formula; space group; case; theory; average κ_L at room temperature (BTE, r2SCAN) [W/(m·K)]; smallest principal value of the lattice thermal conductivity tensor at room temperature from the Boltzmann transport equation with r²SCAN [W/(m·K)]; max-to-min anisotropy ratio of the phonon thermal conductivity at room temperature from r²SCAN BTE calculations; mean fractional phonon linewidth at room temperature from r²SCAN Boltzmann transport calculations [%]; off-diagonal share of the lattice thermal conductivity at room temperature from r2SCAN Boltzmann transport [%]
orthorhombic gallium antimonate (GaSbO4); Cmmm; temperature: 300; Boltzmann equation in r2SCAN; 33.05; 18.82; 2.37; 0.92; 0.72
rhombohedral La3Cu3BiSb3; R3c; temperature: 300; Boltzmann equation in r2SCAN; 2.23; 2.13; 1.14; 1.07; 7.59